rock-salt PbTe [Fm-3m], at 1.5 GPa by PBE0@PBE => computed minimum direct energy gap 1.406 eV; vs experiment: PbTe (rocksalt, Fm-3m) at ambient pressure: smallest direct gap 0.32 eV (300 K, direct)
AlB7P8 [P-6m2, no. 187], under 4 GPa pressure by GFN1-xTB (tight binding) => cell volume per atom 15.1 Å³ per atom
VN [P63/mmc, no. 194], starting prototype: NiAs by PET-OMat-S (machine-learned potential) => structural energy difference relative to the P63/mmc form 65.12 meV per atom
SnPBr [P3m1, no. 156], under 2 GPa pressure by GW (G0W0 from LDA) => computed band-gap energy 0.94 eV